First-principles data

Compound, Symmetry, System, Theory, Remark, Slope of the migration barrier with tensile biaxial strain in the (001) plane [meV/%], Slope of the migration barrier with tensile strain under uniaxial stress along [100] (minimum over orientations) [meV/%], Slope of the migration barrier with tensile strain under uniaxial stress along [100] (maximum over orientations) [meV/%]
alpha-quartz GeO2, "P3121, #152", "Pt diffusing interstitially, path: the lowest for long-range travel along one line, charge 0", DFT-r2SCAN, a rival form or path lies close; not checked against measurements, -44, -29, -4